First-principles data

* Ag3Pd5 (space group Imm2, #44): EAM (force field) enthalpy of mixing ΔH_mix with respect to pure P63/mmc silver and P63/mmc palladium 64.24 meV atom⁻¹
* Ag5Pd3 (space group C2/m): AM05 (remark: doubtful: it includes the strain energy of another functional's geometry) enthalpy of mixing ΔH_mix with respect to pure P63/mmc silver and P63/mmc palladium -61.15 meV atom⁻¹